With transition-state theory on r2SCAN+rVV10, we obtain for MoOF4 adsorbed on a full inhibitor layer of acetic acid (bound by AcOH + OH* → C2H3O2* + H2O; 3.4 per nm²), less one molecule per cell, on OH-terminated amorphous SiO2 (4.1 OH nm⁻²) (1.45 nm² slab cell, gas phase at 10 Pa) (remark: not checked against measurements; one patch of a glass that a learned potential made; the slab has a lower form; with estimated vibrations) a log10(θ) at adsorption-desorption equilibrium for the intact molecule, 400 °C, reactions ignored of -5.6.